First-principles data

cubic boron nitride, point defect As$_\text{i}$, +3 charge state, 1 × 10²⁰ defects per cm³, excluding phonon scattering by free carriers by HSE06 (partly with r2SCAN force constants) + T-matrix and Boltzmann transport (remark: the same calculation in r2SCAN missed its lab check on dopants that give free carriers; the defect's scattering is probably a little low) => reduction of the lattice thermal conductivity at 300 K 73 %, added thermal resistivity at 300 K 3.1 m K/kW
cubic indium monophosphide (space group F$\bar{4}$3m), point defect Sn$_\text{P}$, -1 charge state, 1 × 10²⁰ defects per cm³, excluding phonon scattering by free carriers by PBEsol (partly with r2SCAN force constants) + T-matrix and Boltzmann transport (remark: the same calculation in r2SCAN missed its lab check on dopants that give free carriers; the defect's scattering is probably a little low) => reduction of the lattice thermal conductivity at 300 K 59 %, added thermal resistivity at 300 K 28 m K/kW
C (carbon) (space group Fd$\bar{3}$m), point defect Mo$_\text{C}$, 1 × 10²⁰ cm⁻³ defects in the -1 charge state, 1 unpaired electron each, excluding scattering by free carriers by HSE06 (partly with r2SCAN force constants) + T-matrix and Boltzmann transport (remark: the same calculation in r2SCAN missed its lab check on dopants that give free carriers; leaves out scattering by the defect's spin or reorientation; rough, as its electronic state depends on the k-points; the force constants are rough) => reduction of the lattice thermal conductivity at 300 K 81 %, added thermal resistivity at 300 K 1.6 m K/kW
cubic boron monoarsenide (space group F$\bar{4}$3m), boron monovacancy (V_B), -3 charge state, 1 × 10²⁰ defects per cm³, excluding phonon scattering by free carriers by HSE06 (partly with r2SCAN force constants) + T-matrix and Boltzmann transport (remark: the same calculation in r2SCAN missed its lab check on dopants that give free carriers; from a small supercell, whose images affect the defect strongly; a lower structure may have been missed; this charge state may not be the stable one) => reduction of the lattice thermal conductivity at 300 K 93 %, added thermal resistivity at 300 K 7.7 m K/kW
diamond-cubic germanium, point defect Re$_\text{Ge}$, -1 charge state, 1 × 10²⁰ defects per cm³, excluding phonon scattering by free carriers by r2SCAN + T-matrix and Boltzmann transport (remark: this method missed its lab check on dopants that give free carriers) => reduction of the lattice thermal conductivity at 300 K 35 %, added thermal resistivity at 300 K 9.1 m K/kW
diamond cubic elemental silicon, point defect As$_\text{i}$, +1 charge state, 1 × 10²⁰ defects per cm³, excluding phonon scattering by free carriers by PBEsol (partly with r2SCAN force constants) + T-matrix and Boltzmann transport (remark: the same calculation in r2SCAN missed its lab check on dopants that give free carriers; from a small supercell, whose images affect the defect strongly) => reduction of the lattice thermal conductivity at 300 K 59 %, added thermal resistivity at 300 K 11 m K/kW
beta-carborundum, point defect As$_\text{i}$, +5 charge state, 1 × 10²⁰ defects per cm³, excluding phonon scattering by free carriers by PBEsol (partly with r2SCAN force constants) + T-matrix and Boltzmann transport (remark: the same calculation in r2SCAN missed its lab check on dopants that give free carriers; the defect's scattering is probably a little low; may not be converged in the phonon mesh) => reduction of the lattice thermal conductivity at 300 K 68 %, added thermal resistivity at 300 K 4.5 m K/kW
monoclinic gallia, point defect Ge$_\text{Ga}$, Ga tetrahedral site, q = +1, defect density 1e20 cm⁻³, without phonon–carrier scattering, orientation-averaged by r2SCAN + T-matrix and Boltzmann transport (remark: this method missed its lab check on dopants that give free carriers; the defect's scattering is probably a little low; probably a little high, from the phonon mesh) => reduction of the lattice thermal conductivity at 300 K 3.2 %, added thermal resistivity at 300 K 1.8 m K/kW
wurtzite gallium mononitride (space group P6$_3$mc), point defect Li$_\text{i}$, defects of charge +1 at 1×10²⁰ cm⁻³, no scattering by free electrons or holes, mean over crystal directions by r2SCAN + T-matrix and Boltzmann transport (remark: this method missed its lab check on dopants that give free carriers; the defect's scattering is probably a little low) => reduction of the lattice thermal conductivity at 300 K 33 %, added thermal resistivity at 300 K 2.0 m K/kW
MgO (space group Fm-3m), P on O's site, charge -1, no free-carrier scattering, 1e20 defects/cm³ by r2SCAN + T-matrix and Boltzmann transport (remark: this method missed its lab check on dopants that give free carriers; the defect's scattering is probably a little low) => reduction of the lattice thermal conductivity at 300 K 29 %, added thermal resistivity at 300 K 7.5 m K/kW
ZnInGaO$_4$ (IGZO) (space group R3m), point defect Mg$_\text{In}$, ordered structure, charge state +1, phonon-carrier scattering neglected, defect concentration 1×10²⁰ cm⁻³, directionally averaged by HSE06 (partly with r2SCAN force constants) + T-matrix and Boltzmann transport (remark: the same calculation in r2SCAN missed its lab check on dopants that give free carriers; the defect's scattering is probably a little low; the real, disordered material conducts heat much less well; probably a little high, from the phonon mesh) => reduction of the lattice thermal conductivity at 300 K 24 %, added thermal resistivity at 300 K 13 m K/kW
zinc-blende GeSi (space group F-43m), V on Ge's site, ordered model, charge -1, 2 unpaired electrons, no free-carrier scattering, 1e20 defects/cm³ by PBEsol (partly with r2SCAN force constants) + T-matrix and Boltzmann transport (remark: the same calculation in r2SCAN missed its lab check on dopants that give free carriers; leaves out scattering by the defect's spin or reorientation; from a small supercell, whose images affect the defect strongly; the real, disordered material conducts heat much less well) => reduction of the lattice thermal conductivity at 300 K 58 %, added thermal resistivity at 300 K 13 m K/kW
zinc-blende GaP (space group F-43m), Cu on Ga's site, charge -2, no free-carrier scattering, 1e20 defects/cm³ by r2SCAN + T-matrix and Boltzmann transport (remark: this method missed its lab check on dopants that give free carriers; the defect's scattering is probably a little low; the change in the bonds probably reaches beyond the atoms calculated) => reduction of the lattice thermal conductivity at 300 K 19 %, added thermal resistivity at 300 K 2.2 m K/kW
β-Si3N4 (space group P63/m), B on N's site, 2c (on the threefold axis) N site, neutral, B relaxed off the site, 1e20 defects/cm³, averaged over directions by HSE06 (partly with r2SCAN force constants) + T-matrix and Boltzmann transport (remark: the same calculation in r2SCAN missed its lab check; this method makes the pure crystal's conductivity far too high; a defect's relative effect may be much too large) => reduction of the lattice thermal conductivity at 300 K 35 %
wurtzite beryllium monoxide, point defect Ge$_\text{Be}$, defects of charge +2 at 1×10²⁰ cm⁻³, no scattering by free electrons or holes, mean over crystal directions by r2SCAN + T-matrix and Boltzmann transport (remark: this method missed its lab check on dopants that give free carriers; the defect's scattering is probably a little low) => reduction of the lattice thermal conductivity at 300 K 58 %, added thermal resistivity at 300 K 3.9 m K/kW
alpha-Al2O3 (space group R-3c), K on Al's site, charge -2, K relaxed off the site, no free-carrier scattering, 1e20 defects/cm³, averaged over directions by PBEsol (partly with r2SCAN force constants) + T-matrix and Boltzmann transport (remark: the same calculation in r2SCAN missed its lab check on dopants that give free carriers; the defect's scattering is probably a little low) => reduction of the lattice thermal conductivity at 300 K 25 %, added thermal resistivity at 300 K 8.9 m K/kW